orthorhombic YScHf₂N₄ (Imma, orthorhombic) / r2SCAN meta-GGA / wavelength (dip in reflectance) 470 nm / reflectance (dip in reflectance) 1 %
trigonal ZnMoF₆ (P-31c, trigonal) / HSE06 hybrid DFT / sizes of the largest moments within atomic spheres (Mo) 1.12 μB
tetragonal Ca₂IrCu₃Sn₄ (P-4m2, tetragonal) / r2SCAN meta-GGA / wavelength (dip in reflectance) 420 nm / reflectance (dip in reflectance) 45 %
YIr2In5 (Immm) / r2SCAN meta-GGA / volume 21.7 Å³/atom
orthorhombic LaMn₂C₂ (Fddd, orthorhombic) / r2SCAN meta-GGA / states at the Fermi level per eV per atom of its element (La 5d) 0.49 / states at the Fermi level per eV per atom of its element (La 4f) 0.077 / states at the Fermi level per eV per atom of its element (Mn 3d) 0.79 / states at the Fermi level per eV per atom of its element (C 2p) 0.15
Ba4Zn3Bi8 (P-4m2) / r2SCAN+rVV10 / states at Fermi level with spin-orbit coupling 0.42 per eV per atom
Ca2Co3O8 (P63mc) / r2SCAN+U / elastic constant (C11) 197 GPa / elastic constant (C12) 129 GPa / elastic constant (C13) 96.6 GPa / elastic constant (C33) 205 GPa / elastic constant (C44) 22.8 GPa
rhombohedral KLi₂NpBr₆ (R3, rhombohedral) / r2SCAN+rVV10 / nearest neighbours (Li–Br) 2.67 Å / nearest neighbours (Np–Br) 2.91 Å / nearest neighbours (K–Br) 3.14 Å